Calculated properties

With dielectric-dependent range-separated hybrid r²SCAN, we obtain for Ti on W's site beside O on Se's site in free-standing monolayer 2H-WSe2 a q at EF = E_VBM + Eg/2 of -1 e, a maximum stable defect charge q_max of 1 e and a lowest thermodynamically stable charge state of -2 e.
With dielectric-dependent range-separated hybrid r²SCAN, we obtain for substitutional W on the N site (W_N) in freestanding monolayer h-BN a q at EF = E_VBM + Eg/2 of 0.00 e, a maximum stable defect charge q_max of 1 e and a lowest thermodynamically stable charge state of -1 e.
Calculations on free-standing 2H-MoTe2 monolayer with Sb at the Te site with rev-vdW-DF2 yield a q at EF = E_VBM + Eg/2 of -1 e.
Calculations on N_S in free-standing monolayer 1T-HfS2 with r²SCAN+rVV10 yield a q at EF = E_VBM + Eg/2 of -1 e.
With dielectric-dependent range-separated hybrid r²SCAN, we obtain for B on Se's site in free-standing monolayer InSe a q at EF = E_VBM + Eg/2 of 0.00 e, a maximum stable defect charge q_max of 1 e and a lowest thermodynamically stable charge state of -1 e.
With r²SCAN+rVV10, we obtain for S_Mo in free-standing monolayer Janus 2H-MoSSe a q at EF = E_VBM + Eg/2 of 0.00 e.
Calculations on free-standing 2H-MoSe2 monolayer with Cu at the Mo site with HSE06 yield a q at EF = E_VBM + Eg/2 of 0.00 e, a maximum stable defect charge q_max of 1 e and a lowest thermodynamically stable charge state of -1 e.
Calculations on As on P's site in free-standing monolayer phosphorene with r²SCAN+rVV10 yield a q at EF = E_VBM + Eg/2 of 0.00 e.